r2SCAN+rVV10 predicts that the reaction Mo(CO)6 → Mo(CO)5* + CO at a full inhibitor layer of trimethoxy(phenyl)silane (bound by SiPh(OMe)3 + H* → SiC8H11O2* + CH4O; 1.8 per nm²), less one molecule per cell, on amorphous Al₂O₃ with 7.2×10¹⁴ OH/cm² (1.11 nm² supercell) (remark: one patch of a glass that a learned potential made; the slab has a lower form) has an interatomic distance between the reacting molybdenum and oxygen atoms at the transition state of 2.63 angstrom and an interatomic distance between the reacting molybdenum and carbon atoms at the transition state of 2.75 angstrom.
r2SCAN+rVV10 gives the reaction MoCl5 → MoCl4* + Cl* at a full inhibitor layer of (dimethylamino)trimethylsilane (bound by SiMe3(NMe2) + F* → C2H6N* + SiC3H9F; 2.5 per nm²) on HfO₂ (amorphous, 6.7 surface F per nm²) (1.19 nm² supercell) (remark: one patch of a glass that a learned potential made; the slab has a lower form) an interatomic distance between the reacting molybdenum and oxygen atoms at the transition state of 2.94 angstrom, an interatomic distance between the reacting chlorine and hafnium atoms at the transition state of 3.94 angstrom, an interatomic distance between the reacting molybdenum and chlorine atoms at the transition state of 2.34 angstrom and an interatomic distance between the reacting oxygen and hafnium atoms at the transition state of 2.16 angstrom.